{"compound": "CsPb2TiCl8", "space_group": "P-1, #2", "method": "HSE06", "theoretical band gap [eV]": 2.58}